First-principles data

amorphous InGaZnO4 quenched at 3 K/ps, Zn atom (bonded to 4 O; 3.82 Å from the defect) at an O vacancy holding two H (charge 0; as two H on metals; the missing O was bonded to 1 In, 1 Ga and 2 Zn; nearest metals Ga at 1.9 Å, Zn at 2.2 Å, In at 2.4 Å, Zn at 2.5 Å and Ga at 3.5 Å) | LAK on r²SCAN geometries (remark: such values missed their lab check; a learned potential made the glass; the sign means little, as η is near 1) | quadrupole coupling C_Q of ⁶⁷Zn 32.4 MHz